{"formula": "SiH3OH adsorbed on Ru/Si-terminated CsCl-type RuSi(110)", "xc": "RPBE//rev-vdW-DF2", "remark": "the same calculation in rev-vdW-DF2 missed its lab check", "adsorption energy ΔE_ads (exothermic negative) [eV]": -1.06, "E_f [H2O(g)/SiH4(g)/H2(g) reference] [eV]": -1.56}
{"formula": "silicon-rich amorphous SiN:H containing 13 at.% hydrogen (modeled as Si52N56H16)", "case": "reaction Si-N + H2O → Si-OH + H-N of one molecule with one Si-N bond, at one 1.71 Å bond picked as typical, with the attacked Si bonded to 4 N, and the leaving N to 3 Si at angles of 105° and 117° to the bond, before the molecule comes", "xc": "r2SCAN+rVV10", "remark": "the glass is a bond-switching model", "partial charge of the attacked silicon from Bader analysis [e]": 3.08, "Bader charge on the leaving N atom [e]": -2.31}